Simulation summary

Calculations on K3Ac3ZrS8 (space group R-3m) with r2SCAN+rVV10 yield a number of 3p electrons per potassium atom in filled states of 6.0, a mean energy of the filled potassium 3p states measured from the valence band edge of -12.40 eV, a number of 6d electrons per actinium atom in filled states of 1.7, a number of 5f electrons per actinium atom in filled states of 0.5, a mean energy of the filled actinium 5f states measured from the valence band edge of -1.88 eV and a number of 4d electrons per zirconium atom in filled states of 2.5.
With r2SCAN+U, we obtain for Bi2FeO6 (space group P321) a number of 2p electrons per oxygen atom in filled states of 5.0 and an oxygen 2p band centre (filled states only, Fermi level at zero) of -3.29 eV.
With r2SCAN, we obtain for La2Cu4Ga3Si (space group P-4m2) a number of 4s electrons per gallium atom in filled states of 1.3, a gallium 4s band centre (filled states only, Fermi level at zero) of -6.35 eV, a number of 4p electrons per gallium atom in filled states of 2.5, a gallium 4p band centre (filled states only, Fermi level at zero) of -2.48 eV, a number of 3p electrons per silicon atom in filled states of 3.0 and a silicon 3p band centre (filled states only, Fermi level at zero) of -3.18 eV.
With r2SCAN, we obtain for NdAlGe2O7 (space group P21/c) a number of 4p electrons per germanium atom in filled states of 1.0, a mean energy of the filled germanium 4p states measured from the valence band edge of -4.11 eV, a number of 2p electrons per oxygen atom in filled states of 5.0 and a mean energy of the filled oxygen 2p states measured from the valence band edge of -2.43 eV.
With r2SCAN, we obtain for Fe4RhIr (space group C2/m) a number of 3d electrons per iron atom in filled states of 6.6, an iron 3d band centre (filled states only, Fermi level at zero) of -3.21 eV, a number of 4d electrons per rhodium atom in filled states of 8.4, a rhodium 4d band centre (filled states only, Fermi level at zero) of -3.14 eV, a number of 5d electrons per iridium atom in filled states of 8.1 and an iridium 5d band centre (filled states only, Fermi level at zero) of -3.35 eV.
With r2SCAN, we obtain for Sc2InGe (space group P21/m) a number of 4s electrons per germanium atom in filled states of 1.4, a germanium 4s band centre (filled states only, Fermi level at zero) of -8.66 eV, a number of 4p electrons per germanium atom in filled states of 3.2 and a germanium 4p band centre (filled states only, Fermi level at zero) of -2.65 eV.
Calculations on La5Pd2O12 (space group C2/m) with r2SCAN yield a number of 5d electrons per lanthanum atom in filled states of 1.1, a lanthanum 5d band centre (filled states only, Fermi level at zero) of -2.03 eV, a number of 4f electrons per lanthanum atom in filled states of 0.2, a lanthanum 4f band centre (filled states only, Fermi level at zero) of -1.18 eV, a number of 4d electrons per palladium atom in filled states of 7.8 and a palladium 4d band centre (filled states only, Fermi level at zero) of -4.02 eV.
Calculations on ZrTi2Ga2 (space group P4/mbm) with r2SCAN yield a number of 4d electrons per zirconium atom in filled states of 3.1, a zirconium 4d band centre (filled states only, Fermi level at zero) of -1.39 eV, a number of 3d electrons per titanium atom in filled states of 2.9, a titanium 3d band centre (filled states only, Fermi level at zero) of -1.25 eV, a number of 4s electrons per gallium atom in filled states of 1.1 and a gallium 4s band centre (filled states only, Fermi level at zero) of -6.69 eV.
Calculations on La6SbP4 (space group Cmcm) with r2SCAN+rVV10 yield a number of 5d electrons per lanthanum atom in filled states of 2.0, a number of 4f electrons per lanthanum atom in filled states of 0.1, a lanthanum 4f band centre (filled states only, Fermi level at zero) of -2.10 eV, a number of 5s electrons per antimony atom in filled states of 1.5, an antimony 5s band centre (filled states only, Fermi level at zero) of -9.18 eV and a number of 5p electrons per antimony atom in filled states of 3.8.
With r2SCAN+U, we obtain for La3PuO8 (space group Cmcm) a number of 5f electrons per plutonium atom in filled states of 4.7, a mean energy of the filled plutonium 5f states measured from the valence band edge of -1.98 eV, a number of 2p electrons per oxygen atom in filled states of 4.6 and a mean energy of the filled oxygen 2p states measured from the valence band edge of -1.85 eV.
Calculations on C12H10Eu2O16 (space group P-1) with r2SCAN+rVV10 yield a number of 2p electrons per carbon atom in filled states of 2.3, a mean energy of the filled carbon 2p states measured from the valence band edge of -5.30 eV, a number of 2p electrons per oxygen atom in filled states of 4.7 and a mean energy of the filled oxygen 2p states measured from the valence band edge of -3.34 eV.
Calculations on Zr6RhGa2 (space group P-62m) with r2SCAN yield a number of 4p electrons per gallium atom in filled states of 2.4 and a gallium 4p band centre (filled states only, Fermi level at zero) of -2.00 eV.
Calculations on Co3MnO8 (space group P63mc) with r2SCAN+U yield a number of 3d electrons per cobalt atom in filled states of 6.9, a mean energy of the filled cobalt 3d states measured from the valence band edge of -3.36 eV, a number of 3d electrons per manganese atom in filled states of 4.8, a mean energy of the filled manganese 3d states measured from the valence band edge of -4.13 eV, a number of 2p electrons per oxygen atom in filled states of 4.8 and a mean energy of the filled oxygen 2p states measured from the valence band edge of -3.13 eV.
With r2SCAN, we obtain for Ca2Pt2Ga3Sn (space group Cm) a number of 5d electrons per platinum atom in filled states of 9.1, a platinum 5d band centre (filled states only, Fermi level at zero) of -3.67 eV, a number of 4s electrons per gallium atom in filled states of 1.3, a gallium 4s band centre (filled states only, Fermi level at zero) of -6.43 eV, a number of 4p electrons per gallium atom in filled states of 2.4 and a gallium 4p band centre (filled states only, Fermi level at zero) of -3.07 eV.
With r2SCAN, we obtain for Zr8Fe3Cu (space group C222) a number of 4d electrons per zirconium atom in filled states of 3.2, a zirconium 4d band centre (filled states only, Fermi level at zero) of -1.46 eV, a number of 3d electrons per iron atom in filled states of 6.8, an iron 3d band centre (filled states only, Fermi level at zero) of -2.32 eV, a number of 3d electrons per copper atom in filled states of 9.6 and a copper 3d band centre (filled states only, Fermi level at zero) of -3.72 eV.
With r2SCAN+U, we obtain for NiTi(PO4)2 (space group R3) a number of 3d electrons per nickel atom in filled states of 8.2, a mean energy of the filled nickel 3d states measured from the valence band edge of -2.78 eV, a number of 3d electrons per titanium atom in filled states of 1.9, a mean energy of the filled titanium 3d states measured from the valence band edge of -4.49 eV, a number of 3p electrons per phosphorus atom in filled states of 1.0 and a mean energy of the filled phosphorus 3p states measured from the valence band edge of -5.65 eV.